Simulation summary

Within RPBE//r2SCAN+rVV10, the reaction C2H3O2* + H2 → AcOH + H* at a full inhibitor layer of acetic acid (bound by AcOH → C2H3O2* + ½ H2; 6.7 per nm²) on Cu (111), bare (1.48 nm² cell) (remark: r2SCAN+rVV10 missed its lab check on layers' densities and losses; other bonds change too) is found to have a reaction energy from the separated reactants to the adsorbed products of 0.28 eV, a ΔE, separated reactants → separated products of -0.55 eV and an energy cost of desorbing the volatile by-product of -0.83 eV. Within DFT-PBEsol, the band of the bend of OH bonded to Si (the 3rd highest in wavenumber of 3 such; 3 modes per cell) at the reacting site after the step O-H* + Si(nPr)(OMe)3 → O-Si(nPr)(OMe)2* + MeOH on α-cristobalite SiO2(101) surface with 4.9 single silanol groups per nm² (1.6 nm² cell) (remark: such values missed their lab check in r2SCAN+rVV10; the product may have lower forms) is found to have an intensity-weighted band centre (harmonic) of 924 cm-1. Ta substituting for one Ru atom in the first layer of the Ru(10-10) surface was studied in RPBE on rescaled rev-vdW-DF2 geometries (remark: the same calculation in rev-vdW-DF2 missed its lab check on pure metals), where its ΔE_sub (Ta from Ta(s), Ru to Ru(s)) equals -0.95 eV and its energy change on moving the impurity to this site from an equivalent site 4.6 Å below the surface equals -0.20 eV. Within detailed balance with unit sticking on rev-vdW-DF2, cyclo-CH2CH2CH2CHCH_ads at the Mo(321) surface (remark: this method missed its lab check on binding energies) is found to have a log10 of the desorption rate constant in s⁻¹ at 200 °C of -2.4, a log10 of the desorption rate constant in s⁻¹ at 300 °C of 1.0 and a log10 of the desorption rate constant in s⁻¹ at 400 °C of 3.4. a rutile-based superlattice of TiO2 and GeO2 layered parallel to the (001) plane (3 and 1 cation planes in turn, stress-free, space group Amm2, the ideal rutile cell's axes a ≤ b, single domain at 0 K and fixed strain) was studied in DFT-PBEsol (remark: the same calculation in r2SCAN+rVV10 missed its lab check; the cell is polar, so this may be a frozen ferroelectric's response; undoped rutile TiO2 comes out much too soft), where its lowest eigenvalue of ε(0) equals 52.6, its intermediate principal value of the static permittivity tensor equals 55.9 and its highest principal value of the static permittivity tensor equals 135. the gas-phase dissociative electron attachment e⁻ + RuOCl4 → RuOCl3 + Cl⁻ was studied in B2GP-PLYP-D3(BJ)//ωB97X-D3(BJ) (remark: not checked against measurements), where its minimum energy thermochemically required for the reaction at 0 K equals -1.63 eV. Within rev-vdW-DF2//r2SCAN+rVV10, the clean (100) surface of cubic TaN after uptake of 20.8 Cl atoms/nm² (0.77 nm² cell) (remark: a rebuilt layer, which a real surface needn't reach; r2SCAN+rVV10's magnetism here may be an artefact; the slab may be too thin; the starting surface has a lower form) is found to have a work function Φ of 5.94 eV and a work function change upon surface modification of 2.43 eV. Within scalar-relativistic r2SCAN, an isolated Co⁰–Ge⁰ atom pair (lowest electronic state found, positive if the Ge end is positive) is found to have a dipole moment with the atoms 2 Å apart of -0.95 D. the reaction Rh(acac)* → Rh(CH3C(O)CHC(CH2)O)* + H* on Si-terminated MnP-type RhSi(011) (axes b < a < c) (acac: acetylacetonate) was studied in harmonic transition-state theory on optB88-vdW//rev-vdW-DF2 (remark: the same calculation in rev-vdW-DF2 missed its lab check on barriers; the barrier may be too low, as DFT didn't follow the whole path), where its base-10 logarithm of the forward reaction rate constant in s⁻¹ at 200 °C equals 8.3, its base-10 logarithm of the forward reaction rate constant in s⁻¹ at 300 °C equals 9.2, its base-10 logarithm of the forward reaction rate constant in s⁻¹ at 400 °C equals 9.8 and its common logarithm of the rate constant of the back reaction in s⁻¹ per site, at 300 °C and unit coverages equals 13.1. wurtzite AlN alloyed with B and Lu at 4.17% and 4.17% of the cation sites, respectively (stress-free, one quasi-random Al44B2Lu2N48 cell) was studied in DFT-PBEsol (remark: the same calculation in HSE06 missed its lab check), where its computed energy band gap (counting any defect levels) equals 3.99 eV. Within one-shot HSE06 on r2SCAN+rVV10 orbitals and geometries, a free-standing (110) film of 8 cation layers cut from tetragonal (P42/nmc) HfO2 (indexed on a 3.6 × 3.6 × 5.2 Å cell, bare) (remark: not checked against measurements) is found to have a bulk energy difference ΔE, parent phase minus monoclinic (P21/c) phase of 155.5 meV per cation. Within r2SCAN-D4/SMD//B3LYP-D4 with 12 explicit outer waters, the reaction of [PtCl(OH)5]²⁻ with Cl⁻ and H⁺ in water to give [PtCl2(OH)4]²⁻ and H2O (remark: not checked against measurements, and ωB97M-V/SMD's mean absolute error on binding constants is 1.8 log units) is found to have a log K at 25 °C of 3.6. Within LAK on r2SCAN geometries, an In atom (neighbours O at 2.05, 2.10, 2.10, 2.20 and 2.20 Å; nearest metal Zn at 2.98 Å; 5.02 Å from the defect) at an O vacancy (charge +1; the missing O was bonded to 3 In and 1 Ga; nearest metals In at 2.0 Å, In at 2.2 Å, In at 2.3 Å, Ga at 2.9 Å and Zn at 3.2 Å) in a-InGaZnO (In:Ga:Zn = 3:1:2) (remark: a learned potential made the glass; this form is never the stable one in HSE06) is found to have a s-projected atomic spin population (PAW sphere) of 0.001 electrons, a spin-up minus spin-down p occupancy of the atom's PAW sphere of 0.001 electrons and a d component of the site-projected spin magnetisation (PAW sphere) of 0.000 electrons. Within transition-state theory on r2SCAN+rVV10, the reaction C=C + HF → C(F)-CH of one molecule with one C=C bond in a-C:H with 36 at.% H (modeled as C96H54) (at one 1.34 Å bond picked as typical, with the attacked C bonded to 3 C, and the double bond's other C to 1 H and 2 C at angles of 118° and 118° to the bond) (remark: not checked against measurements; the glass is a bond-switching model; no tunnelling or back reaction) is found to have a decadic logarithm of the kinetic prefactor in s⁻¹ with the zero-point vibrational term at 900 °C of 13.5. Within DD-PBE0 on HSE06 geometries, the H(i) defect in baddeleyite (ZrO2) (charge 0, spin 1/2, about C1 symmetry, nucleus: Zr with 7 O at 2.05 to 2.30 Å, 5.71 Å from the atom with the most spin) (remark: hardly checked against measurements for such a metal; this charge is never the stable one; the orbital term is left out, and may be large; the isotropic part lacks core polarization) is found to have an anisotropic component (A∥ − A_iso)/2 of the ⁹¹Zr hyperfine tensor of 0.41 MHz. An O atom (bonded to 3 Ga; 3.16 Å from the defect) at an O vacancy holding one H (charge +1; as H on metal; the missing O was bonded to 3 Ga; nearest metals Ga at 1.8 Å, Ga at 1.8 Å, Ga at 2.6 Å, Ga at 3.1 Å and Ga at 3.4 Å) in amorphous Ga2O3 (a-Ga2O3) was studied in LAK on r2SCAN geometries (remark: such values missed their lab check; a learned potential made the glass), where its ¹⁷O quadrupole coupling C_Q (eQV_zz/h) equals 6.43 MHz.